r2SCAN + Boltzmann transport with a constant relaxation time gives Li2Sr3 [P42/mnm] (r2SCAN structure) (remark: this method missed its lab check on Hall coefficients for a constant mean free path; the structure isn't fully relaxed; the mean Hall coefficient's sign depends on the scattering that is assumed) a weak-field ordinary Hall coefficient at 295 K with the magnetic field along the a axis of 4.89 ×10⁻¹⁰ m³/C, an ordinary weak-field Hall coefficient at 295 K with the field along the c axis (negative for electron-like carriers) of -10.9 ×10⁻¹⁰ m³/C and an ordinary Hall effect (OHE) coefficient averaged over orientations at 295 K (weak field, negative for electrons) of -0.367 ×10⁻¹⁰ m³/C.